DFT results

Within DFT (PBEsol), ordered SnAs0.8P0.2 (100) (I4/mmm) (6.0 Å slab) (remark: doubtful: the cell's symmetry or starting geometry may have kept it from a lower structure) is found to have a vacuum work function of 4.7 eV.
The (11-20) facet of magnesium boride Mg2B (P-3m1) (7.8 Å slab) was studied in rVV10, where its vacuum work function equals 3.9 eV.
Within DFT (PBEsol), intermetallic Nb3WMo2 (010) (Cm) (4.8 Å slab) is found to have a vacuum work function of 3.8 eV.
Within DFT (PBEsol), a (001) film of TiTa2W8 (about 14 Å thick (on the ordered crystal's own axes)) is found to have a vacuum work function of 4.1 eV.
Within r2SCAN meta-GGA, a (110) film of GaAlGe (about 11 Å thick (on the ordered crystal's own axes), with Mg for the outermost Al) is found to have a vacuum work function of 3.7 eV.
Within HSE06 hybrid DFT, intermetallic AuCu2Zn (110) (Pmmm) (17.4 Å slab) is found to have a vacuum work function of 4.8 eV.
intermetallic V6Mo (100) (C2/m) (4.4 Å slab) was studied in r2SCAN meta-GGA, where its vacuum work function equals 3.8 eV.
The (100) facet of tantalum nitride Ta4N5 (I4/m) (13.6 Å slab) was studied in HSE06 hybrid DFT, where its vacuum work function equals 2.8 eV.
Within HSE06 hybrid DFT, the (001) surface of AuCu3In (Imma) (19.1 Å film) is found to have a vacuum work function of 4.2 eV.
Within DFT (PBEsol), the (100) facet of zirconium nickel germanide ZrNiGe (Pnma) (13.0 Å slab) is found to have a vacuum work function of 4.5 eV.
Within HISS, intermetallic La4Pd2Ag5 (100) (P2/m) (22.1 Å slab) is found to have a vacuum work function of 3.4 eV.
Within r2SCAN meta-GGA, the (0001) facet of titanium tin oxide Ti6Sn2O (P-3m1) (18.9 Å slab) is found to have a vacuum work function of 4.3 eV.
A (110)-oriented slab of intermetallic WRu3Al2 (thickness ≈ 8 Å, indexed as {110} in the underlying cubic cell, Ga substituted for the outermost Al) was studied in HSE06 hybrid DFT, where its vacuum work function equals 4.9 eV.
intermetallic Pt2Sn (100) (I4/mmm) (9.8 Å slab) was studied in HSEsol, where its vacuum work function equals 4.9 eV.
intermetallic Ti2Pt2In (100) (P4/mbm) (7.4 Å slab) was studied in HSE06 hybrid DFT, where its vacuum work function equals 4.1 eV.
Within r2SCAN meta-GGA, the (11-20) facet of vanadium manganese cobalt silicide V2Mn3CoSi2 (R3m) (5.9 Å slab) (remark: doubtful) is found to have a vacuum work function of 4.7 eV.
ordered Hf0.5Ti0.5Ni (11-20) (R-3m) (4.1 Å slab) was studied in MGGAC, where its vacuum work function equals 3.8 eV.
D019 Co3Pt (0001) (6.1 Å slab) was studied in r²SCAN+rVV10, where its vacuum work function equals 5.0 eV.
The (010) surface of Co2PtNi3 (Amm2) (3.9 Å film) was studied in HSEsol (remark: doubtful: the run may have ended in a false, metastable or unconverged electronic or spin state), where its vacuum work function equals 4.5 eV.
Within r2SCAN meta-GGA, the (100) surface of Zr4CoNi (I422) (6.3 Å film) is found to have a vacuum work function of 2.9 eV.
Within DFT (PBEsol), perovskite GdVO3 (001) (7.9 Å slab) (remark: not the ground state) is found to have a vacuum work function of 3.2 eV.
Within r2SCAN meta-GGA, the (100) surface of CuSn4 (P4/nbm) (12.6 Å film) (remark: doubtful: the cells may differ in a second way, such as a distortion that only some of them made, so their differences needn't come from the stated change) is found to have a vacuum work function of 4.2 eV.
Within PBEsol+U, intermetallic GdCuGa3 (100) (I4mm) (8.2 Å slab) is found to have a vacuum work function of 4.2 eV.
intermetallic Ba2SrAu6 (10-10) (P6/mmm) (21.4 Å slab) was studied in WC, where its vacuum work function equals 3.0 eV.